Simulation summary

r²SCAN gives the N_{O}–V_{O} pair in baddeleyite-type hafnium oxide (on the O site with 4 Hf neighbours at a mean 2.20 Å and the O site with 3 Hf neighbours at a mean 2.08 Å, net spin 0 μB at charge +1 and 1 μB at charge 0) (remark: the host also self-traps holes; such energies were too low in their lab check) a vertical optical emission energy, defect to valence band, charge 0 before capture of 2.12 eV and a Franck-Condon photoionization energy for hole release from charge +1 of 4.33 eV.